Compound  System  Theory  Remark  ¹⁷O quadrupolar coupling constant C_Q [MHz]  Quadrupolar asymmetry parameter η<sub>Q</sub>
amorphous InGaZnO4 of low density (4.75 g/cm³)  O atom (bonded to 1 Ga and 2 Zn; 2.69 Å from the defect) at an O vacancy holding one H (charge +1; as H on metal; the missing O was bonded to 2 In and 1 Ga; nearest metals Ga at 1.9 Å, In at 2.4 Å, In at 2.9 Å, Zn at 3.3 Å and Zn at 4.0 Å)  r²SCAN  such values missed their lab check; a learned potential made the glass  -4.15  0.85